First-principles data

At the PET-OMAD-S (machine-learned potential) level, ordered KSn1.25Si1.75P3 (Pm, no. 6) shows a polycrystalline shear wave velocity of 2.246 km s⁻¹ and an elastic Debye temperature θD of 256.0 K.
According to PET-OMAD-S (machine-learned potential), In4NP3 (P-43m, no. 215) has a polycrystalline shear wave velocity of 2.622 km s⁻¹ and an elastic Debye temperature θD of 308.3 K.
At the PET-OMat-S (machine-learned potential) level, ordered Al0.75Ga0.25Sb (P-43m, no. 215) shows a polycrystalline shear wave velocity of 2.571 km s⁻¹ and an elastic Debye temperature θD of 273.0 K.
At the GGA-PBEsol level, luzonite Al0.25Ga0.75As shows a polycrystalline shear wave velocity of 2.918 km s⁻¹ and an elastic Debye temperature θD of 339.5 K.
At the EAM (force field) level, Ag3Co (Pm-3m, no. 221) (remark: not the ground state) shows a polycrystalline shear wave velocity of 2.141 km s⁻¹ and an elastic Debye temperature θD of 286.1 K.
According to GGA-PBEsol, C4Ta3Zr (Pm-3m, no. 221) has a polycrystalline shear wave velocity of 4.258 km s⁻¹ and an elastic Debye temperature θD of 624.2 K.
According to SevenNet-l3i5+D3(BJ) (machine-learned potential), InGaAl2O6 (R3) has a polycrystalline shear wave velocity of 4.282 km s⁻¹ and an elastic Debye temperature θD of 663.2 K.
At the MACE-MPA-0 (machine-learned potential) level, ordered Sr0.25Ca0.75Mg2 (P3m1, no. 156) shows a polycrystalline shear wave velocity of 3.015 km s⁻¹ and an elastic Debye temperature θD of 323.9 K.